With M06, we obtain for InAl$_3$AsSb$_3$ (Cm) ((001) plane strained biaxially by +1%) a theoretical band gap of 1.41 eV.
With B3LYP, we obtain for Pb$_3$MgSe$_2$Te$_2$ (R3m) a theoretical band gap of 1.37 eV.